[r2SCAN] Ni3Si [Pm-3m, #221], L12, pulled along [100], free to relax laterally and in shear (remark: run without spin, though a magnetic state lies lower at the highest stress; past the first instability in r2SCAN): shortest Ni–Ni bond length at peak stress among bonds present in the unstrained crystal = 2.32 Å, max. Ni-Ni interatomic distance at max. stress (zero-strain neighbor list) = 2.79 Å, shortest Ni–Si bond length at peak stress among bonds present in the unstrained crystal = 2.32 Å, largest separation of initially neighbouring nickel and silicon atoms at the highest stress reached = 2.79 Å